| crystal | space group | functional | remark | result |
|---|---|---|---|---|
| Nb<sub>2</sub>MnAu<sub>9</sub> | P4/mmm, No. 123 | OFR2 | doubtful: the run may have ended in a false, metastable or unconverged electronic or spin state | net magnetization 0.38 μB per atom |
| Ca<sub>2</sub>CrO<sub>4</sub> | I4/mmm, No. 139 | WC | - | net magnetization 0.28 μB per atom |
| AgMnF3 | Pm-3m, No. 221 | LDA | - | average volume per atom 12.5 Å³ per atom |
| RhPt<sub>3</sub>Pd<sub>2</sub> | P4/mmm, No. 123 | MACE-MPA-0 (machine-learned potential) | - | average volume per atom 15.3 Å³ per atom |